Simulation summary

We ran PBEsol on CrCoNi$_2$ intermetallic in C222 (using the CrRhNi$_2$ cell parameters) and found that its density of states within about 0.4 eV of the Fermi level is 1.443 states/eV per atom, its spin polarisation near the Fermi level is -23.22 % and its largest spin moment on one atom is 1.802 μB.

We ran TM on ordered SnS$_{1.2}$Te$_{0.8}$ in P3m1 ((0001)-plane biaxial strain: -0.8%) and found that its density of states within about 0.4 eV of the Fermi level is 0.291 states/eV per atom.

When Sn$_5$Cd$_2$Se$_3$Te$_4$ in Imm2 (using the Sn$_5$Zn$_2$Se$_3$Te$_4$ cell parameters) is calculated with r2SCAN, the density of states within about 0.4 eV of the Fermi level is 0.153 states/eV per atom.

We ran PBEsol on Ti$_8$C$_2$N$_3$ in C2/m (at p = 6 GPa) and found that its density of states within about 0.4 eV of the Fermi level is 0.487 states/eV per atom.

We ran PBEsol on Hf$_8$CoPd$_3$ intermetallic in P4/mmm and found that its density of states within about 0.4 eV of the Fermi level is 0.772 states/eV per atom and its spin polarisation near the Fermi level is -3.48 %.

When lanthanum nickel sulfide (La$_3$Ni$_2$S$_6$) in I4/mmm ((001)-plane biaxial strain: -2.4%) is calculated with optB86b-vdW, the density of states within about 0.4 eV of the Fermi level is 0.573 states/eV per atom.

We ran HSE12s on ordered Nb$_{1.5}$Ta$_{1.5}$HfC$_4$ in P2/m and found that its density of states within about 0.4 eV of the Fermi level is 0.256 states/eV per atom.

When AuIn$_2$ intermetallic in Pnma ((010)-plane biaxial strain: +1%) is calculated with r2SCAN (remark: doubtful), the density of states within about 0.4 eV of the Fermi level is 0.373 states/eV per atom.